Simulation summary

With BLYP, we obtain for rhombohedral In₂O₃ (uniaxial ε_[11̄00] = -4.5%, ε⊥ = 0) (remark: doubtful) a hole mass (harmonic mean over directions) of 1.393 m_e.
Calculations on CaPbSeS in P4mm with DFT (r2SCAN) yield a hole mass (harmonic mean over directions) of 0.129 m_e, a shear modulus (Hill average) of 32.54 GPa, a Young's modulus (Hill average) of 81.52 GPa, an elastic constant C11 of 98.15 GPa and an elastic constant C12 of 48.02 GPa.
With r2SCAN+D4, we obtain for In₆TeSe₂S₃ in P3m1 a hole mass (harmonic mean over directions) of 0.319 m_e.
With r2SCAN+rVV10, we obtain for TlH₂N in P2₁/m (+1% (001) biaxial strain) (remark: doubtful: a label or description may not fit the structure that was computed) a hole mass (harmonic mean over directions) of 0.762 m_e, an energy relative to the unstrained cell of 0.044 meV/atom and a mean in-plane stress, positive in tension of 0.323 GPa.
With DFT-PBEsol, we obtain for AgBiOSe in P4/nmm a hole mass (harmonic mean over directions) of 0.362 m_e.
With rev-vdW-DF2, we obtain for H₃PO₄ in Cm (remark: doubtful) a hole mass (harmonic mean over directions) of 2.800 m_e.
With DFT (LDA), we obtain for Al₃In₃As₄P₂ in Cm a hole mass (harmonic mean over directions) of 0.174 m_e.
With DFT-PBEsol, we obtain for ScNaAsH in P6₃mc a hole mass (harmonic mean over directions) of 0.325 m_e, a shear modulus (Hill average) of 22.17 GPa, a Young's modulus (Hill average) of 57.00 GPa, an elastic constant C11 of 87.66 GPa and an elastic constant C12 of 51.58 GPa.
Calculations on CaSnO3 in R-3 (-3% biaxial strain in the (0001) plane) with PBEsol+D3(BJ) (remark: doubtful) yield a hole mass (harmonic mean over directions) of 2.396 m_e.
With DFT (r2SCAN), we obtain for In2Al4As5Sb in P3m1 (+0.5% biaxial strain in the (0001) plane) a hole mass (harmonic mean over directions) of 0.262 m_e, an energy relative to the unstrained cell of 0.571 meV/atom and a mean in-plane stress, positive in tension of 0.719 GPa.
Calculations on CuSrSeF in P4/nmm with r2SCAN+D3(BJ) yield a hole mass (harmonic mean over directions) of 0.765 m_e.
Calculations on Na₃TeF in Pm3̄m (+1% (001) biaxial strain) with WC yield a hole mass (harmonic mean over directions) of 0.782 m_e.
Calculations on Sc₂Sr₂O₅ in P4/mmm (uniaxial [100] strain of -3%) with DFT (LDA) (remark: doubtful) yield a hole mass (harmonic mean over directions) of 1.164 m_e.
Calculations on monoclinic Y₂O₃ (+1.5% (010) biaxial strain) with DFT (r2SCAN) yield a hole mass (harmonic mean over directions) of 1.372 m_e, an energy relative to the unstrained cell of 4.748 meV/atom and a mean in-plane stress, positive in tension of 3.880 GPa.
With r2SCAN+D4+SOC, we obtain for C10H6Te2 in P-1 a hole mass (harmonic mean over directions) of 2.110 m_e.
With hybrid DFT (HSE06), we obtain for B2 CsBr ((110)-plane biaxial strain: -2.4%, cell clamped out of plane) (remark: doubtful) a hole mass (harmonic mean over directions) of 1.196 m_e.
With EV93, we obtain for Al₂GaP₃ in Cc (uniaxial [100] strain of -2%) a hole mass (harmonic mean over directions) of 0.362 m_e.
Calculations on LaFCl₂ in R3m (uniaxial [11̄00] strain of +0.5%) with rSCAN yield a hole mass (harmonic mean over directions) of 1.314 m_e.
Calculations on ScBiCa₂S₅ in Cmc2₁ (P = 6 GPa) with DFT (r2SCAN) yield a hole mass (harmonic mean over directions) of 0.663 m_e.
With r2SCAN+D3(BJ), we obtain for InSbF₆ in C2/m (remark: doubtful) a hole mass (harmonic mean over directions) of 1.295 m_e.
Calculations on CH6BF4N3 in R3m (at 3 GPa) with PBEsol+D3(BJ) yield a hole mass (harmonic mean over directions) of 2.671 m_e.
Calculations on YScIn2N4 in R3m (+3% biaxial strain in the (0001) plane) with DFT-PBEsol yield a hole mass (harmonic mean over directions) of 0.633 m_e, an energy relative to the unstrained cell of 26.38 meV/atom and a mean in-plane stress, positive in tension of 10.74 GPa.
Calculations on Ge₄RuP₄ in P1 (uniaxial [100] strain of -2.25%) with MS2 (remark: doubtful: the k-points may have missed a band edge, or a crossing of bands) yield a hole mass (harmonic mean over directions) of 0.379 m_e.
With TASK, we obtain for ZrAu₃NaSe₂S₂ in Cmm2 a hole mass (harmonic mean over directions) of 0.554 m_e and a median energy of the optical transitions of 4.920 eV.